{"compound": "V₂Cr₄O₉", "space_group": "P3̄c1", "method": "r2SCAN+U shifted to the HSE06 gap", "refractive index perpendicular to the c axis at 589 nm": 2.38, "n (E ∥ c, λ = 589 nm)": 2.41}
{"compound": "SnBaS₂", "space_group": "Pmn2₁", "method": "r2SCAN+rVV10", "Ba 5p orbital occupancy per atom": 6.0, "centroid of the occupied Ba 5p PDOS (E_VBM = 0) [eV]": -12.34, "Sn 5s orbital occupancy per atom": 1.8, "centroid of the occupied Sn 5s PDOS (E_VBM = 0) [eV]": -5.69, "Sn 5p orbital occupancy per atom": 1.8, "S 3p orbital occupancy per atom": 5.0}
{"compound": "YZr2Ga4", "space_group": "I4/mmm", "method": "r²SCAN", "lightness in the CIE L*a*b* color space": 74, "CIE a*": -2, "colour coordinate b*": -2, "CIELAB chroma": 3}
{"compound": "Cu₂Pd₂ZrHf₂As₄", "space_group": "Pm", "method": "r²SCAN", "Hf 5d orbital occupancy per atom": 3.1, "Hf 5d-band center vs. E_F (occupied states) [eV]": -3.29, "Zr 4d orbital occupancy per atom": 3.2, "Zr 4d-band center vs. E_F (occupied states) [eV]": -2.95, "Pd 4d orbital occupancy per atom": 9.2, "Pd 4d-band center vs. E_F (occupied states) [eV]": -3.79}
{"compound": "C₁₈H₁₀N₂SSe", "space_group": "Pmn2₁", "method": "r2SCAN+rVV10", "effective mass of electrons [m_0]": 4.90}
{"compound": "Ga₈CoDy₂", "space_group": "P4/mmm", "method": "r²SCAN", "formation energy per atom [eV per atom]": -0.50}
{"compound": "OsNdH₅", "space_group": "Cmcm", "method": "HSE06", "remark": "4f levels left out", "computed band gap [eV]": 2.49}
{"compound": "RhBiLi₄O₆", "space_group": "C2", "method": "r2SCAN shifted to the HSE06 gap", "index of refraction at 589 nm for light polarized perpendicular to the ab-plane": 2.16, "refractive index for 589 nm light polarised parallel to the b-axis": 2.82, "refractive index along the a axis at 589 nm": 2.85}
{"compound": "Al₃Ga₂O₈", "space_group": "C2/m", "method": "r²SCAN", "remark": "metallic, and in good metals electrons carry most of the heat", "ratio of bulk modulus to shear modulus": 2.22, "longitudinal wave speed c_L [km s⁻¹]": 8.20, "transverse acoustic velocity [km s⁻¹]": 4.35, "mean sound velocity v_m [km s⁻¹]": 4.86, "Debye temperature [K]": 678, "minimum phonon thermal conductivity [W m⁻¹ K⁻¹]": 2.1}
{"compound": "Mg2CoGa3", "space_group": "Cmcm", "method": "r²SCAN", "mean Bader basin volume V_Bader of Mg [Å^3]": 6.2, "mean Bader basin volume V_Bader of Co [Å^3]": 17.8, "mean Bader basin volume V_Bader of Ga [Å^3]": 21.2}
{"compound": "AlRu₃Si₂", "space_group": "P4/mmm", "method": "r²SCAN", "volume [Å^3/atom]": 12.6}
{"compound": "TlCs₆Sb₃", "space_group": "P2₁/m", "method": "r2SCAN+rVV10", "V_zz(Tl) [×10²¹ V/m²]": 51.3, "electric field gradient asymmetry η at the thallium nucleus": 0.14}